crystal; space group; case; theory; remark; result
HfZrO4; Pc; vacancy on the O sublattice adjacent to Zr-site La, at an O site coordinated by 1 Hf and 2 Zr (mean distance 2.11 Å), magnetic moment 1 μB in charge state +2 and 0 μB in charge state +1; DFT-r2SCAN; "one charge would lose its carrier to a band; such energies were too low in their lab check"; E_em for electron capture at q = +2 (vertical, if radiative) 3.55 eV
initially bare α-quartz SiO2(0001), closed by siloxane bridges, after replacing 3.5 O per nm² by 2 F each; -; removal of one surface atom as SiF4(g), 1.44 nm² cell; r2SCAN+rVV10; "not checked against measurements; a rebuilt layer, which a real surface needn't reach; an upper bound"; minimum removal energy over the sites sampled, any ligands coming from the surface 4.41 eV
N2H4 on acac-precovered Mo(110) (2.3 acac/nm²); -; 1.75 nm² cell, acac: acetylacetonate; rev-vdW-DF2; "this method missed its lab check on clean surfaces; the layer has a lower arrangement that the search missed; the clean surface's cell may differ in width"; change in adsorbate binding energy from the clean surface (positive = weakened, negative = strengthened) -0.02 eV
4H-SiC; P63mc; S on C's site next to Si on C's site, 4H polytype, charge +2, C1 symmetry; HSE06 at r2SCAN's lattice; -; mean separation of the defect's silicon atom from 4 neighbouring silicon atoms 2.147 angstrom
amorphous In2O3 (a-In2O3); -; "O atom (bonded to 4 In; 3.44 Å from the defect) at an O vacancy holding two H (charge 0; as two H on metals; the missing O was bonded to 3 In; nearest metals In at 2.2 Å, In at 2.3 Å, In at 2.4 Å, In at 3.2 Å and In at 3.2 Å)"; DFT-r2SCAN; "such values missed their lab check; a learned potential made the glass"; "nuclear quadrupole coupling constant C_Q of ¹⁷O -2.43 MHz; EFG asymmetry parameter η 0.72"
surface reaction RuH(PF3)2_ads → RuH(PF3)_ads + PF3_ads at the Al/Ru-terminated (110) surface of RuAl; -; -; RPBE//rev-vdW-DF2; -; reaction barrier measured from the adsorbed reactant 0.25 eV
Cl_1 on Rh(100); -; -; DFT-PBEsol; not checked against measurements; adsorption energy relative to the free atom (negative = bound) -4.112 eV
Pb_1 on Fe(100); -; -; r2SCAN+rVV10; this method missed its lab check on barriers; "lowest-barrier direction's hop activation energy 0.767 eV; E_exch, barrier for swapping with a top-layer atom 1.118 eV"
ferroelectric orthorhombic HfO2; -; O-site N adjacent to O-site F, charge +1, spin 1/2, on the O site with 3 Hf at a mean 2.10 Å and the O site with 3 Hf at a mean 2.10 Å, about C1 symmetry, nucleus: Hf with 6 O at 2.03 to 2.28 Å and 1 N at 2.20 Å, 2.2 Å from the atom with the most spin; PBEsol on HSE06 geometries; the electron may be partly the host's own; net spin within the atom's Voronoi cell -0.004 electrons
freestanding (101)-oriented tetragonal Hf0.5Zr0.5O2 (P42/nmc) thin film with a thickness of 6 cation layers; -; indexed on a 3.6 × 3.6 × 5.2 Å cell, Hf and Zr in alternate planes, bare, 1 Mg for Hf and 1 O vacancy per 45 Å² cell, dopants in the outermost cation layer; r2SCAN+rVV10; "not checked against measurements; the doped film is only metastable"; "ECN_av(Mg) 4.2; average Mg bond length 2.087 angstrom; average Bader charge of Mg 1.72 e; minimum distance r_min from Mg to the O vacancy site 4.00 angstrom; average change in the vectors between bonded atoms far from any dopant 0.01 angstrom"
clean β-Si3N4(10-10) slab; -; "C atom (bonded to 2 H, C and Zn; C-C 1.53 Å, C-Zn 1.99 Å) of intact adsorbed ZnEt2, θ = 0.76 nm⁻²"; HSE06 ΔSCF on r2SCAN+rVV10 geometries; "not checked against measurements; at best metastable, as a reacted form is lower"; core-level binding-energy shift of C 1s with respect to C bonded to 2 H, C and Zn in ZnEt2 vapor -1.72 eV
silicon (100) surface, initially bare with p(2×2) buckled dimers, after adsorption of 6.8 × 10¹⁴ HBr molecules/cm²; -; periodic surface cell, 1.18 nm² in area; RPBE//r2SCAN+rVV10; "a rebuilt layer, which a real surface needn't reach; r2SCAN+rVV10 missed its lab check on level shifts"; vacuum level shift relative to the unmodified surface, referenced to the electrostatic potential deep in the slab 0.30 eV